Calculated properties

## gaseous YEtCl, name: chloro(ethyl)yttrium
ωB97M-V//ωB97X-D3(BJ) results
remark: not checked against measurements
IP_ad (cation rearranges during geometry optimization): 5.67 eV

## ruthenium (Ru) in P6_3/mmc, #194, triangular cluster of 6 Ru adatoms on the (0001) surface, unreconstructed, one layer high on the crystal's own sites, 6×6 cell, bounded by B steps (triangular microfacets)
PBEsol results
workfunction: 4.8 eV